{"formula": "ordered Cd0.5Zn0.5F2", "case": "sheet", "xc": "PBE+SOC", "E_vac − E_VBM [eV]": 8.65}
{"formula": "GeIn2S2Te2", "sg": "I-4m2", "xc": "PBEsol", "calculated density [g cm⁻³]": 5.943, "mean nearest-neighbor separation [Å]": 2.661, "a [Å]": 5.830, "lattice parameter c [Å]": 10.22, "average nearest-neighbor distance at the 6-coordinate In site [Å]": 2.854}
{"formula": "MoSTe", "sg": "F-43m", "xc": "WC", "DOS near E_F (about ±0.4 eV) [states/eV per atom]": 0.674}
{"formula": "Fe2CoGa", "sg": "Fm-3m", "xc": "PBEsol", "DOS near E_F (about ±0.2 eV) [states/eV per atom]": 1.158, "average Fermi velocity [10⁵ m/s]": 2.516, "DOS spin polarization near E_F [%]": -56.70, "maximum site-projected spin moment [μ_B]": 1.985}
{"formula": "MnBr2 (manganese bromide)", "sg": "C2/m", "case": "under an applied pressure of 1 GPa", "xc": "rev-vdW-DF2", "maximum site-projected spin moment [μ_B]": 4.356, "experiment": "MnBr2 (CdI2 type, P-3m1) at ambient pressure: ordered moment = 5 μB (for Mn)"}
{"formula": "LiFe6Ga4", "sg": "R-3m", "case": "-1.5% biaxial strain in the (0001) plane", "xc": "MACE-MPA-0 (machine-learned potential)", "cell volume per atom [Å3/atom]": 13.1}
{"formula": "CsKPtF6", "sg": "F-43m", "case": "+3% uniaxial deformation along [111]", "xc": "PW91", "calculated smallest direct gap [eV]": 2.763}
{"formula": "ordered In0.75Al0.25Sb", "sg": "Pmm2", "case": "under biaxial strain of -1.5% in the (100) plane", "xc": "PBEsol", "maximum distance from In to its first-shell neighbors [Å]": 2.793, "(100) out-of-plane strain [%]": 1.124}